Simulation summary

We ran r2SCAN on Co2MnIn (Fm-3m) and found that its formation energy is 0.03 eV per atom. When spinel S4Sc2Zn is calculated with HSEsol, the formation energy is -1.84 eV per atom. In the lab, F6Rb2Si (Fm-3m) shows a formation enthalpy of -2838 kJ/mol (single crystal, 298 K). We ran r2SCAN0 on F6Rb2Si (Fm-3m) and found that its formation energy is -3.51 eV per atom. We ran r2SCAN on the scandium tantalum nitride ScTaN2 (R-3m) (spin-restricted) and found that its formation energy is -1.72 eV per atom. We ran r2SCAN on intermetallic K2Pt (P6_3/mmc) and found that its formation energy is -0.01 eV per atom. When F2Hf2O4Sr (Pbcn) is calculated with r2SCAN+rVV10, the formation energy is -3.92 eV per atom. We ran r2SCAN on the nickel beryllium arsenide Ni4BeAs (Pmc2_1) and found that its formation energy is -0.24 eV per atom. When Bi2CuO4Br (C2/m) is calculated with r2SCAN+rVV10, the formation energy is -1.08 eV per atom. We ran r2SCAN+rVV10 on CsNb2Cl7 (Fdd2) and found that its formation energy is -1.75 eV per atom. When the manganese titanium molybdenum oxide Mn2TiMoO6 (R3) is calculated with r2SCAN+U, the formation energy is -2.38 eV per atom. When Rb2NaOsO6 (Cc) is calculated with r2SCAN, the formation energy is -1.43 eV per atom. We ran PBE on Ag5STe2 (Fmmm) and found that its formation energy is -0.03 eV per atom.